DFT results

We ran PBE0-D3(BJ)//ωB97X-D3(BJ) on the reaction Si(SiH3)Cl2(g) → SiCl2(g) + SiH3(g) (remark: not checked against measurements) and found that its BDE(0 K) is 1.70 eV. We ran LDA on (Li, B)-codoped w-ZnO with Li on 16.7% and B on 16.7% of cation sites (fully relaxed, single Zn32Li8B8O48 SQS) (remark: not checked against measurements) and found that its c-axis longitudinal speed of sound under open-circuit conditions is 5.87 km/s.